harmonic transition-state theory on optB88-vdW//rev-vdW-DF2 gives the surface reaction Rh(CH3CH(CH2)CH3)(CO)2(ads) → Rh(CO)2(ads) + CH3CH(CH2)CH3(ads) on RhAl(110) with mixed Al/Rh termination (remark: the same calculation in rev-vdW-DF2 missed its lab check on barriers) a log10 of the forward rate constant in s⁻¹ at 200 °C of 7.2, a log10 of the forward rate constant in s⁻¹ at 300 °C of 8.2, a log10 of the forward rate constant in s⁻¹ at 400 °C of 8.9 and a log10 of the reverse rate coefficient in s⁻¹ per surface site at 300 °C, for unit coverages of the reacting species of 5.5. harmonic transition-state theory on rev-vdW-DF2 gives the reaction SiH2I2* → SiHI2* + H* on Ni/Si-terminated NiSi(111) precovered with 2.6 Si per nm² (1.16 nm² cell) (remark: this method missed its lab check on clean surfaces' barriers; DFT didn't follow the whole path) a log10 of the forward rate constant in s⁻¹ at 200 °C of 8.7, a log10 of the forward rate constant in s⁻¹ at 300 °C of 9.2, a log10 of the forward rate constant in s⁻¹ at 400 °C of 9.6, a log10 of the reverse rate coefficient in s⁻¹ per surface site at 300 °C, for unit coverages of the reacting species of 3.2 and a log10 of the fraction of gas-phase collisions with the surface that lead to reaction at 300 °C of -2.6. harmonic transition-state theory on optB88-vdW//rev-vdW-DF2 predicts that the reaction ScCp2Cl* + Al(N(CH3)2)2* → ScCp2* + Al(N(CH3)2)2Cl* on Al/Sc-terminated Al3Sc(111) (remark: the same calculation in rev-vdW-DF2 missed its lab check on barriers) has a log10 of the forward rate coefficient in s⁻¹ per surface site at 200 °C, for unit coverages of the reactants of 6.5, a log10 of the forward rate coefficient in s⁻¹ per surface site at 300 °C, for unit coverages of the reactants of 7.4, a log10 of the forward rate coefficient in s⁻¹ per surface site at 400 °C, for unit coverages of the reactants of 8.0 and a log10 of the reverse rate coefficient in s⁻¹ per surface site at 300 °C, for unit coverages of the reacting species of 9.2. harmonic transition-state theory on rev-vdW-DF2 predicts that CH3CHCH(ads) → CH2CHCH(ads) + H(ads) on the Cu(111) surface (remark: this method missed its lab check on barriers) has a log10 of the forward rate constant in s⁻¹ at 200 °C of 1.6, a log10 of the forward rate constant in s⁻¹ at 300 °C of 3.5, a log10 of the forward rate constant in s⁻¹ at 400 °C of 4.8 and a log10 of the reverse rate coefficient in s⁻¹ per surface site at 300 °C, for unit coverages of the reacting species of 7.4. harmonic transition-state theory on r2SCAN+rVV10//rev-vdW-DF2 gives dissociation of adsorbed CH3CH into adsorbed CH2CH and an adsorbed H atom on Si-terminated MnP-type RhSi(011) (axes b < a < c) (remark: the same calculation in rev-vdW-DF2 missed its lab check on barriers) a log10 of the forward rate constant in s⁻¹ at 200 °C of 4.1, a log10 of the forward rate constant in s⁻¹ at 300 °C of 5.6, a log10 of the forward rate constant in s⁻¹ at 400 °C of 6.7 and a log10 of the reverse rate coefficient in s⁻¹ per surface site at 300 °C, for unit coverages of the reacting species of 5.8. harmonic transition-state theory on rev-vdW-DF2 gives the surface reaction SiH3SiH_ads → SiH3_ads + SiH_ads on NbSi2(10-12), Si termination (remark: this method missed its lab check on barriers) a log10 of the forward rate constant in s⁻¹ at 200 °C of 7.0, a log10 of the forward rate constant in s⁻¹ at 300 °C of 8.0, a log10 of the forward rate constant in s⁻¹ at 400 °C of 8.7 and a log10 of the reverse rate coefficient in s⁻¹ per surface site at 300 °C, for unit coverages of the reacting species of 4.9. harmonic transition-state theory on RPBE//rev-vdW-DF2 predicts that the reaction AlI* + H* → Al* + HI* on Mo(111) (remark: only an estimate, as no saddle converged) has a log10 of the forward rate coefficient in s⁻¹ per surface site at 200 °C, for unit coverages of the reactants of -11.0, a log10 of the forward rate coefficient in s⁻¹ per surface site at 300 °C, for unit coverages of the reactants of -6.7, a log10 of the forward rate coefficient in s⁻¹ per surface site at 400 °C, for unit coverages of the reactants of -3.7 and a log10 of the reverse rate coefficient in s⁻¹ per surface site at 300 °C, for unit coverages of the reacting species of 9.6. harmonic transition-state theory on optB88-vdW//rev-vdW-DF2 predicts that *AlHCl2 → *AlHCl + *Cl on the Al/Ir-terminated IrAl(110) facet (remark: the same calculation in rev-vdW-DF2 missed its lab check on barriers; a bond is so stretched that an adsorbate may be little more than its pieces) has a log10 of the forward rate constant in s⁻¹ at 200 °C of 8.5, a log10 of the forward rate constant in s⁻¹ at 300 °C of 9.2, a log10 of the forward rate constant in s⁻¹ at 400 °C of 9.7 and a log10 of the reverse rate coefficient in s⁻¹ per surface site at 300 °C, for unit coverages of the reacting species of 11.7. harmonic transition-state theory on r2SCAN+rVV10//rev-vdW-DF2 predicts that the reaction CHCC* → CH* + C2* on Co(0001) (remark: the same calculation in rev-vdW-DF2 missed its lab check on barriers) has a log10 of the forward rate constant in s⁻¹ at 200 °C of 0.8, a log10 of the forward rate constant in s⁻¹ at 300 °C of 2.8, a log10 of the forward rate constant in s⁻¹ at 400 °C of 4.3 and a log10 of the reverse rate coefficient in s⁻¹ per surface site at 300 °C, for unit coverages of the reacting species of 5.5. harmonic transition-state theory on rev-vdW-DF2 predicts that breakdown of CHC(CH)OH already adsorbed on nickel (111) into CHCOH* and CH* (remark: this method missed its lab check on barriers; the barrier may be too low, as DFT didn't follow the whole path) has a log10 of the forward rate constant in s⁻¹ at 200 °C of 5.2, a log10 of the forward rate constant in s⁻¹ at 300 °C of 6.5, a log10 of the forward rate constant in s⁻¹ at 400 °C of 7.5 and a log10 of the reverse rate coefficient in s⁻¹ per surface site at 300 °C, for unit coverages of the reacting species of 4.6. harmonic transition-state theory on optB88-vdW//rev-vdW-DF2 gives the reaction Ru(dmbd)(CO)2* → Ru(dmbd)(CO)* + CO* on Ru(10-11) (dmbd: 2,3-dimethylbutadiene) (remark: the same calculation in rev-vdW-DF2 missed its lab check on barriers) a log10 of the forward rate constant in s⁻¹ at 200 °C of 11.2, a log10 of the forward rate constant in s⁻¹ at 300 °C of 11.6, a log10 of the forward rate constant in s⁻¹ at 400 °C of 11.9 and a log10 of the reverse rate coefficient in s⁻¹ per surface site at 300 °C, for unit coverages of the reacting species of 7.3. harmonic transition-state theory on optB88-vdW//rev-vdW-DF2 gives the Rh(111) surface reaction step RhCl(PF3)2(s) + BH2(s) → Rh(PF3)2(s) + BH2Cl(s), with (s) denoting an adsorbed surface species (remark: the same calculation in rev-vdW-DF2 missed its lab check on barriers; further bonds break past the saddle) a log10 of the forward rate coefficient in s⁻¹ per surface site at 200 °C, for unit coverages of the reactants of 7.7, a log10 of the forward rate coefficient in s⁻¹ per surface site at 300 °C, for unit coverages of the reactants of 8.6, a log10 of the forward rate coefficient in s⁻¹ per surface site at 400 °C, for unit coverages of the reactants of 9.2 and a log10 of the reverse rate coefficient in s⁻¹ per surface site at 300 °C, for unit coverages of the reacting species of 11.4. harmonic transition-state theory on r2SCAN+rVV10//rev-vdW-DF2 predicts that the reaction SiBr* + H* → HBr* + Si* on Si-terminated C49-TiSi2(021) (axes a < c < b) (remark: the same calculation in rev-vdW-DF2 missed its lab check on barriers) has a log10 of the forward rate coefficient in s⁻¹ per surface site at 200 °C, for unit coverages of the reactants of -5.1, a log10 of the forward rate coefficient in s⁻¹ per surface site at 300 °C, for unit coverages of the reactants of -1.9, a log10 of the forward rate coefficient in s⁻¹ per surface site at 400 °C, for unit coverages of the reactants of 0.3 and a log10 of the reverse rate coefficient in s⁻¹ per surface site at 300 °C, for unit coverages of the reacting species of 11.6. harmonic transition-state theory on rev-vdW-DF2 predicts that the reaction Ir(hfac)* + H* → Ir* + Hhfac* on Ir(211) (Hhfac: hexafluoroacetylacetone (enol), hfac: hexafluoroacetylacetonate) (remark: this method missed its lab check on barriers; the saddle is only one stage's, and another may be higher; DFT didn't follow the whole path) has a log10 of the forward rate coefficient in s⁻¹ per surface site at 200 °C, for unit coverages of the reactants of -6.0, a log10 of the forward rate coefficient in s⁻¹ per surface site at 300 °C, for unit coverages of the reactants of -2.6, a log10 of the forward rate coefficient in s⁻¹ per surface site at 400 °C, for unit coverages of the reactants of -0.2 and a log10 of the reverse rate coefficient in s⁻¹ per surface site at 300 °C, for unit coverages of the reacting species of 2.1. harmonic transition-state theory on RPBE//rev-vdW-DF2 gives the reaction CH3CHCH* → CH3CCH* + H* on Al/Co-terminated CoAl(110) a log10 of the forward rate constant in s⁻¹ at 200 °C of 6.9, a log10 of the forward rate constant in s⁻¹ at 300 °C of 8.0, a log10 of the forward rate constant in s⁻¹ at 400 °C of 8.7 and a log10 of the reverse rate coefficient in s⁻¹ per surface site at 300 °C, for unit coverages of the reacting species of 1.4. harmonic transition-state theory on optB88-vdW//rev-vdW-DF2 predicts that the reaction Mo((CH3)3CN)2(N(CH3)2)(NH)* → Mo((CH3)3CN)2(N(CH3)2)N* + H* on Mo/N-terminated β-Mo2N(001) (remark: the same calculation in rev-vdW-DF2 missed its lab check on barriers; the program warned about an electronic state) has a log10 of the forward rate constant in s⁻¹ at 200 °C of 1.2, a log10 of the forward rate constant in s⁻¹ at 300 °C of 3.3, a log10 of the forward rate constant in s⁻¹ at 400 °C of 4.7 and a log10 of the reverse rate coefficient in s⁻¹ per surface site at 300 °C, for unit coverages of the reacting species of 3.1. harmonic transition-state theory on RPBE//rev-vdW-DF2 gives the reaction SiBr* → Br* + Si* on Mo/Si-terminated tetragonal MoSi2(110) a log10 of the forward rate constant in s⁻¹ at 200 °C of 11.8, a log10 of the forward rate constant in s⁻¹ at 300 °C of 11.9, a log10 of the forward rate constant in s⁻¹ at 400 °C of 12.0 and a log10 of the reverse rate coefficient in s⁻¹ per surface site at 300 °C, for unit coverages of the reacting species of 8.2. harmonic transition-state theory on RPBE//rev-vdW-DF2 predicts that the reaction Ru(tmm)* → Ru(CH2C(CH)CH2)* + H* on Al-terminated RuAl(100) precovered with 1.9 tmm per nm² (1.07 nm² cell, tmm: trimethylenemethane) (remark: the barrier may be too low, as DFT didn't follow the whole path; may be too fast, as any rise to the separated fragments isn't counted) has a log10 of the forward rate constant in s⁻¹ at 200 °C of -5.6, a log10 of the forward rate constant in s⁻¹ at 300 °C of -2.4 and a log10 of the forward rate constant in s⁻¹ at 400 °C of -0.1. harmonic transition-state theory on RPBE//rev-vdW-DF2 predicts that the reaction Co(CH3CH(CH3)NC(CH2)NCH(CH3)CH3)(iPr-amd)* → Co(iPr-amd)* + CH3CH(CH3)NC(CH2)NCH(CH3)CH3* on Si-terminated CoSi2(111) (iPr-amd: N,N'-diisopropylacetamidinate) has a log10 of the forward rate constant in s⁻¹ at 200 °C of 8.5, a log10 of the forward rate constant in s⁻¹ at 300 °C of 9.3, a log10 of the forward rate constant in s⁻¹ at 400 °C of 9.9 and a log10 of the reverse rate coefficient in s⁻¹ per surface site at 300 °C, for unit coverages of the reacting species of -11.0. harmonic transition-state theory on r2SCAN+rVV10//rev-vdW-DF2 predicts that *CH3C(CH)O → *CH3CCH + *O on the N/Ti-terminated TiN(100) facet (remark: the same calculation in rev-vdW-DF2 missed its lab check on barriers) has a log10 of the forward rate constant in s⁻¹ at 200 °C of -3.3, a log10 of the forward rate constant in s⁻¹ at 300 °C of -0.2, a log10 of the forward rate constant in s⁻¹ at 400 °C of 2.0 and a log10 of the reverse rate coefficient in s⁻¹ per surface site at 300 °C, for unit coverages of the reacting species of 8.8. harmonic transition-state theory on rev-vdW-DF2 predicts that the reaction Pt(CH3)2(CO)2* → Pt(CH3)2(CO)* + CO* on Si-terminated PtSi(011) (axes b < a < c) (remark: this method missed its lab check on barriers; it probably has a faster way to split) has a log10 of the forward rate constant in s⁻¹ at 200 °C of 7.6, a log10 of the forward rate constant in s⁻¹ at 300 °C of 8.5, a log10 of the forward rate constant in s⁻¹ at 400 °C of 9.2, a log10 of the reverse rate coefficient in s⁻¹ per surface site at 300 °C, for unit coverages of the reacting species of 7.6 and a log10 of the fraction of gas-phase collisions with the surface that lead to reaction at 300 °C of 0.0. harmonic transition-state theory on optB88-vdW//rev-vdW-DF2 gives Ta(NH)Cl2* → Ta(NH)Cl* + Cl* on the N-terminated ε-TaN(10-11) surface (remark: the same calculation in rev-vdW-DF2 missed its lab check on barriers; the barrier may be far too high, as the path may not begin at the reactant's lowest pose) a log10 of the forward rate constant in s⁻¹ at 200 °C of 5.6, a log10 of the forward rate constant in s⁻¹ at 300 °C of 6.9, a log10 of the forward rate constant in s⁻¹ at 400 °C of 7.8 and a log10 of the reverse rate coefficient in s⁻¹ per surface site at 300 °C, for unit coverages of the reacting species of 5.5. harmonic transition-state theory on optB88-vdW//rev-vdW-DF2 predicts that SiBr2* → SiBr* + Br* on Si-terminated TiSi(210) (b < c < a) (remark: the same calculation in rev-vdW-DF2 missed its lab check on barriers) has a log10 of the forward rate constant in s⁻¹ at 200 °C of 11.8, a log10 of the forward rate constant in s⁻¹ at 300 °C of 12.0, a log10 of the forward rate constant in s⁻¹ at 400 °C of 12.1, a log10 of the reverse rate coefficient in s⁻¹ per surface site at 300 °C, for unit coverages of the reacting species of 11.8 and a log10 of the fraction of gas-phase collisions with the surface that lead to reaction at 300 °C of 0.0. harmonic transition-state theory on r2SCAN+rVV10//rev-vdW-DF2 predicts that CNH* → CN* + H* on the Si-terminated Mo3Si(110) surface (remark: the same calculation in rev-vdW-DF2 missed its lab check on barriers) has a log10 of the forward rate constant in s⁻¹ at 200 °C of 4.0, a log10 of the forward rate constant in s⁻¹ at 300 °C of 5.3, a log10 of the forward rate constant in s⁻¹ at 400 °C of 6.3 and a log10 of the reverse rate coefficient in s⁻¹ per surface site at 300 °C, for unit coverages of the reacting species of 9.2.